formation of cyclo[CH2CH2CH2CH2CH2CH2CH2CH]* and H* from cyclo[CH2CH2CH2CH2CH2CH2CH2CH2]* on the Rh(100) facet by optB88-vdW//rev-vdW-DF2 (remark: the same calculation in rev-vdW-DF2 missed its lab check) → forward activation barrier from the adsorbed reactant 0.56 eV, E_a,app (from the gas-phase reactant) -0.43 eV
ring-opening of surface-bound cyclo[CCCHCHCH] into CHCHCHCC* on the hafnium/nitrogen-terminated (100) facet of HfN by r²SCAN+rVV10//rev-vdW-DF2 (remark: the same calculation in rev-vdW-DF2 missed its lab check; the saddle has no imaginary mode on a rigid slab; the barrier may be too low, as DFT didn't follow the whole path) → forward activation barrier from the adsorbed reactant 1.28 eV
the reaction Ir(EtCp)* → Ir(cyclo[C(CH2CH2)CHCHCHCH])* + H* on Ir(100) by r²SCAN+rVV10//rev-vdW-DF2 (remark: the same calculation in rev-vdW-DF2 missed its lab check) → forward activation barrier from the adsorbed reactant 0.55 eV
reaction Ru(cyclo[CH2CHCHCHCHCH])(cymene)* → Ru(cymene)* + cyclo[CH2CHCHCHCHCH]* on Ru(10-11), cymene: p-cymene by rev-vdW-DF2 (remark: this method missed its lab check; an adsorbate's ring lies on the surface, and has nearly left its metal; only an estimate, as no saddle converged) → forward activation barrier from the adsorbed reactant 0.13 eV
decomposition of surface-bound MoOCl3 to surface-bound MoOCl2 and Cl on Mo(110) with 10.7 coadsorbed NH per nm², slab area 1.12 × 10⁻¹⁴ cm² per cell by optB88-vdW//rev-vdW-DF2 (remark: the same calculation in rev-vdW-DF2 missed its lab check on clean surfaces' barriers; the layer rearranges into a higher form than its reference, and a lower one may exist; it may split as it lands) → forward activation barrier from the adsorbed reactant 0.35 eV
Al(C2H5)3I* → Al(C2H5)3* + I* on Al/Cu-terminated θ-CuAl2(101) by RPBE//rev-vdW-DF2 (remark: only an estimate, as no saddle converged) → forward activation barrier from the adsorbed reactant 0.11 eV